Calculated properties

crystal & system & functional & remark & lowest of the three vibrational frequencies of S (host atoms fixed) [1/cm] & middle of the three vibrational frequencies of S (host atoms fixed) [1/cm] & frequency ν of the stiffest of the three localized S modes with the host held fixed [1/cm] \\
\hline
S in a subsurface interstitial site below the Si-terminated (10-11) face of MoSi2 in its hexagonal form & energetically most favourable site 2.15–4.3 Å into the slab, at 1.4 S atoms per square nanometre & rev-vdW-DF2 & metastable, as a structure with a displaced host atom lies over 1 eV lower & 216 & 447 & 510 \\